Simulation summary

According to binary-encounter-Bethe (BEB) theory on G0W0 levels//ωB97X-D3(BJ), gaseous BMeF (name: fluoro(methyl)boron) (remark: this method missed its lab check) has a peak total electron-impact ionization cross section of 6.03 Å².
According to binary-encounter-Bethe (BEB) theory on Hartree-Fock orbitals with an ωB97M-V threshold, gaseous PbOF2 (name: difluorooxolead) (remark: this method missed its lab check; too low, as an outer core shell is left out) has a peak total electron-impact ionization cross section of 6.83 Å².
At the binary-encounter-Bethe (BEB) theory on G0W0 levels//ωB97X-D3(BJ) level, gaseous Mg(iPr)2 (name: diisopropylmagnesium) (remark: this method missed its lab check) shows a peak total electron-impact ionization cross section of 22.3 Å².
At the binary-encounter-Bethe (BEB) theory on Hartree-Fock orbitals with an ωB97M-V threshold level, gaseous SiH2F(NsBu2) (name: (di-sec-butylamino)fluorosilane) (remark: this method missed its lab check) shows a peak total electron-impact ionization cross section of 26.6 Å².
At the binary-encounter-Bethe (BEB) theory on G0W0 levels//ωB97X-D3(BJ) level, gaseous GeH3(CF3) (name: (trifluoromethyl)germane) (remark: this method missed its lab check) shows a peak total electron-impact ionization cross section of 9.13 Å².
According to binary-encounter-Bethe (BEB) theory on Hartree-Fock orbitals with an ωB97M-V threshold, gaseous VH(NHMe)3 (name: hydridotris(methylamido)vanadium) (remark: not checked against measurements; its ionization threshold is unsure) has a peak total electron-impact ionization cross section of 19.5 Å² and an electron energy at the peak of the ionization cross section of 78 eV.
At the binary-encounter-Bethe (BEB) theory on G0W0 levels//ωB97X-D3(BJ) level, gaseous SbH2(SH) (name: dihydrido(sulfanyl)antimony) (remark: this method missed its lab check) shows a peak total electron-impact ionization cross section of 10.3 Å².
According to binary-encounter-Bethe (BEB) theory on G0W0 levels//ωB97X-D3(BJ), gaseous AlMe2(NH2) (name: amidodimethylaluminium) (remark: this method missed its lab check) has a peak total electron-impact ionization cross section of 12.6 Å².
At the binary-encounter-Bethe (BEB) theory on Hartree-Fock orbitals with an ωB97M-V threshold level, gaseous Zr(OMe)4(OMe2) (name: (dimethyl ether)tetramethoxozirconium) (remark: not checked against measurements) shows a peak total electron-impact ionization cross section of 28.7 Å² and an electron energy at the peak of the ionization cross section of 84 eV.
According to binary-encounter-Bethe (BEB) theory on G0W0 levels//ωB97X-D3(BJ), gaseous ZnCl(dmae) (name: chloro(2-dimethylaminoethoxo)zinc) (remark: this method missed its lab check) has a peak total electron-impact ionization cross section of 20.6 Å².
According to binary-encounter-Bethe (BEB) theory on G0W0 levels//ωB97X-D3(BJ), gaseous SbCl2(OtBu) (name: (tert-butoxo)dichloroantimony) (remark: this method missed its lab check) has a peak total electron-impact ionization cross section of 24.3 Å².
According to binary-encounter-Bethe (BEB) theory on Hartree-Fock orbitals with an ωB97M-V threshold, gaseous SnCl3Br (name: bromotrichlorotin) (remark: this method missed its lab check) has a peak total electron-impact ionization cross section of 15.7 Å².
At the binary-encounter-Bethe (BEB) theory on G0W0 levels//ωB97X-D3(BJ) level, gaseous Hf(NEtMe)3 (name: tris(ethylmethylamido)hafnium) (remark: not checked against measurements) shows a peak total electron-impact ionization cross section of 41.3 Å² and an electron energy at the peak of the ionization cross section of 70 eV.
At the binary-encounter-Bethe (BEB) theory on G0W0 levels//ωB97X-D3(BJ) level, gaseous NiFCl (name: chlorofluoronickel) (remark: not checked against measurements) shows a peak total electron-impact ionization cross section of 7.26 Å² and an electron energy at the peak of the ionization cross section of 102 eV.
At the binary-encounter-Bethe (BEB) theory on G0W0 levels//ωB97X-D3(BJ) level, gaseous Mg(OH)(acac) (name: (acetylacetonato)(hydroxo)magnesium) (remark: this method missed its lab check) shows a peak total electron-impact ionization cross section of 19.9 Å².
According to binary-encounter-Bethe (BEB) theory on G0W0 levels//ωB97X-D3(BJ), gaseous SeCl(OSiMe3) (name: chloro(trimethylsiloxo)selenium) (remark: this method missed its lab check) has a peak total electron-impact ionization cross section of 21.9 Å².